Computed values

Within r²SCAN-L, C40 Ge2Ta is found to have a density of states N(E) averaged over approximately E_F ± 0.2 eV of 0.370 states/eV per atom.
tetragonal CMo2N2Ti (space group I4mm) was studied in r²SCAN, where its density of states N(E) averaged over approximately E_F ± 0.2 eV equals 0.347 states/eV per atom, its orientationally averaged unscreened plasma frequency equals 4.865 eV, its free-carrier plasma energy in the ab plane equals 5.824 eV, its Drude plasma frequency for light polarized along c equals 1.778 eV, its ⟨ρλ⟩ (orientational average) equals 11.54 10⁻¹⁶ Ω m² and its basal-plane resistivity scaling figure of merit (ρ_0λ) equals 8.148 10⁻¹⁶ Ω m².
HfAgCu (space group P4/nmm) was studied in GGA-PBEsol, where its density of states N(E) averaged over approximately E_F ± 0.2 eV equals 0.522 states/eV per atom, its elastic stiffness coefficient c11 equals 144.7 GPa, its elastic stiffness coefficient c12 equals 155.2 GPa, its elastic stiffness coefficient c13 equals 120.8 GPa, its elastic stiffness coefficient c33 equals 207.0 GPa and its elastic stiffness coefficient c44 equals 53.65 GPa.
Within mBEEF, cubic Ce3CoSn (space group Pm-3m) is found to have a density of states N(E) averaged over approximately E_F ± 0.2 eV of 2.416 states/eV per atom, a DOS spin polarization near E_F of 79.97 % and a largest local spin magnetic moment μ_spin of 0.964 Bohr magnetons.
Within HSE, Zr2N (space group P-3m1) is found to have a density of states N(E) averaged over approximately E_F ± 0.2 eV of 0.626 states/eV per atom and an average Fermi velocity of 3.401 10⁵ m/s.
Within GGA-PBEsol, trigonal AuBa2 (space group P-3m1) (+4.5% shear deformation between [11-20] and [0001]) is found to have a density of states N(E) averaged over approximately E_F ± 0.2 eV of 0.780 states/eV per atom, an average Fermi velocity of 4.365 10⁵ m/s, a strain energy per atom of 1.274 meV per atom and a shear stress σ_s of 0.197 GPa.
tetragonal F2Rb (space group I4/mmm) (uniaxial [100] strain of +2%) was studied in r²SCAN, where its density of states N(E) averaged over approximately E_F ± 0.2 eV equals 1.398 states/eV per atom, its average Fermi velocity equals 1.203 10⁵ m/s, its strain energy per atom equals 0.559 meV per atom and its σ (uniaxial, tension positive) equals 0.543 GPa.
Within r²SCAN-L, SiGa (space group Amm2) is found to have a density of states N(E) averaged over approximately E_F ± 0.2 eV of 0.412 states/eV per atom.
Within BEEF-vdW, tetragonal CoRuSc2 (space group P4/mmm) is found to have a density of states N(E) averaged over approximately E_F ± 0.2 eV of 0.615 states/eV per atom and an average Fermi velocity of 4.063 10⁵ m/s.
hexagonal CaCuP (space group P6_3/mmc) was studied in r²SCAN, where its density of states N(E) averaged over approximately E_F ± 0.2 eV equals 0.087 states/eV per atom, its polycrystalline shear modulus in the Voigt-Reuss-Hill approximation equals 57.03 GPa, its modulus of elasticity (Hill average) equals 138.4 GPa, its elastic stiffness coefficient c11 equals 198.5 GPa, its elastic stiffness coefficient c12 equals 47.18 GPa and its elastic stiffness coefficient c13 equals 38.25 GPa.
Within HSE, orthorhombic AgNbTiW (space group Pmmm) (constrained to the TiNbWRu lattice) is found to have a density of states N(E) averaged over approximately E_F ± 0.2 eV of 0.685 states/eV per atom and an average Fermi velocity of 4.522 10⁵ m/s.
Within HISS, cubic Ru2TaZr (space group Fm-3m) is found to have a density of states N(E) averaged over approximately E_F ± 0.2 eV of 0.422 states/eV per atom, an average Fermi velocity of 5.099 10⁵ m/s, a polycrystalline shear modulus in the Voigt-Reuss-Hill approximation of 110.1 GPa, a modulus of elasticity (Hill average) of 288.1 GPa, an elastic stiffness coefficient c11 of 412.7 GPa and an elastic stiffness coefficient c12 of 169.0 GPa.
Within optB88-vdW, hexagonal Mo3N5Ru2 (space group P-6m2) is found to have a density of states N(E) averaged over approximately E_F ± 0.2 eV of 0.638 states/eV per atom.
cubic AuCaLa3 (space group Pm-3m) (constrained to the Sr3CaAu lattice) was studied in r²SCAN, where its density of states N(E) averaged over approximately E_F ± 0.2 eV equals 2.776 states/eV per atom.
Within OFR2, tetragonal CuGaNi2 (space group P4/mmm) is found to have a density of states N(E) averaged over approximately E_F ± 0.2 eV of 0.327 states/eV per atom.
cubic Hf3OZr (space group Pm-3m) was studied in vdW-DF-C09, where its density of states N(E) averaged over approximately E_F ± 0.2 eV equals 0.670 states/eV per atom.
Within GGA-PBEsol, tetragonal AlAsGa2Sb2 (space group I-4m2) (uniaxial [110] strain of -3%) is found to have a density of states N(E) averaged over approximately E_F ± 0.2 eV of 0.365 states/eV per atom, a strain energy per atom of 6.693 meV per atom and a σ (uniaxial, tension positive) of -3.165 GPa.
LaHfPt2Ge2 (space group P-3m1) was studied in LDA, where its density of states N(E) averaged over approximately E_F ± 0.2 eV equals 0.466 states/eV per atom.
Within N12-SX, rhombohedral Au4CaSb2 (space group R-3m) is found to have a density of states N(E) averaged over approximately E_F ± 0.2 eV of 0.171 states/eV per atom.
Within GGA-PBEsol, tetragonal BaIn2Sr (space group P4/mmm) is found to have a density of states N(E) averaged over approximately E_F ± 0.2 eV of 0.578 states/eV per atom, an average Fermi velocity of 5.645 10⁵ m/s, a polycrystalline shear modulus in the Voigt-Reuss-Hill approximation of 17.05 GPa, a modulus of elasticity (Hill average) of 42.82 GPa, an elastic stiffness coefficient c11 of 38.33 GPa and an elastic stiffness coefficient c12 of 24.35 GPa.
Within optB86b-vdW, tetragonal Au2In2Y (space group I4/mmm) is found to have a density of states N(E) averaged over approximately E_F ± 0.2 eV of 0.482 states/eV per atom.
Within GGA-PBEsol, tetragonal CaCu2InS4 (space group I-42m) is found to have a density of states N(E) averaged over approximately E_F ± 0.2 eV of 0.283 states/eV per atom, a polycrystalline shear modulus in the Voigt-Reuss-Hill approximation of 23.63 GPa, a modulus of elasticity (Hill average) of 63.42 GPa, an elastic stiffness coefficient c11 of 140.7 GPa, an elastic stiffness coefficient c12 of 67.74 GPa and an elastic stiffness coefficient c13 of 42.31 GPa.
monoclinic In3V2 (space group C2/m) was studied in GGA-PBEsol, where its density of states N(E) averaged over approximately E_F ± 0.2 eV equals 0.585 states/eV per atom, its polycrystalline shear modulus in the Voigt-Reuss-Hill approximation equals 40.37 GPa, its modulus of elasticity (Hill average) equals 105.8 GPa, its Hill-averaged Poisson ratio equals 0.310, its longitudinal sound speed in the polycrystalline material equals 4.295 km s⁻¹ and its isotropic aggregate V_S equals 2.252 km s⁻¹.
Within MS-PBEl, V8Pd (space group I4/mmm) (at 4.5 GPa) is found to have a density of states N(E) averaged over approximately E_F ± 0.2 eV of 1.002 states/eV per atom.